First-principles data

tetragonal VNbCu₆Te₈ in P-42m, No. 111, Gd replacing Cu, 2g site at (0, 0, 0.25)
functional: r2SCAN+rVV10 with HSE06 band edges
remark: further charges may be stable; 4f levels left out
transition level above valence band (+2/+1): 0.11 eV

orthorhombic Pt₂Pd₃Co₃ in Cmmm, No. 65
functional: r2SCAN with spin–orbit coupling
magnetic anisotropy constant: 1.87 MJ/m³
magnetic anisotropy energy: 0.43 meV per magnetic atom
magnetic anisotropy field: 5.6 T
magnetic hardness parameter: 1.82
bound on the energy product: 141 kJ/m³

CaNiN in P42/mmc
functional: DFT-r2SCAN
nearest neighbours (Ni–N): 1.77 Å
nearest neighbours (Ca–N): 2.49 Å

SrAu4Al2 in I4/mmm
functional: DFT-r2SCAN
quadrupole coupling size (Au): 203 MHz
highest NQR line (Au): 103 MHz

a-Al₀.₈La₀.₂O₁.₀₉N₀.₂₇/GaN interface
functional: r2SCAN with hybrid band edges
remark: a learned potential made the glass; this method missed its lab check
hole barrier: 0.15 eV

tetragonal Al₂RhFe in P4/mmm, No. 123
functional: DFT-r2SCAN
Curie Weiss temperature: -271 K

ZrO2 in P42/nmc, Zr vacancy, in the growth that favours it most
functional: r2SCAN with HSE06 band edges
formation energy with Fermi level in mid gap: 2.24 eV

tetragonal IrMgLa₂Sr in P4/mmm, No. 123
functional: DFT-r2SCAN
field gradient Vzz (Ir): -51.0 ×10²¹ V/m²
field gradient's asymmetry (Ir): 0.00
quadrupole coupling size (Ir): 1006 MHz
highest NQR line (Ir): 503 MHz

Pr3Si2 in P4/mbm
functional: DFT-r2SCAN
field gradient Vzz (Si): 2.33 ×10²¹ V/m²
field gradient's asymmetry (Si): 0.40

tetragonal MoAlSr₂O₆ in I4/mmm, No. 139
functional: r2SCAN+U
rms displacement along one axis at 298 K (Sr): 0.077 Å
rms displacement along one axis at 298 K (Al): 0.058 Å
rms displacement along one axis at 298 K (Mo): 0.051 Å
rms displacement along one axis at 298 K (O): 0.084 Å

monoclinic GaZnCuSe₃ in Cm, No. 8
functional: GW (G₀W₀@r2SCAN)
calculated band gap: 1.27 eV

tetragonal AuFeZr₂ in P4/mmm, No. 123
functional: r2SCAN with spin–orbit coupling
orbital moments (spins along c, Zr): -0.010 μB
orbital moments (spins along a, Zr): -0.021 μB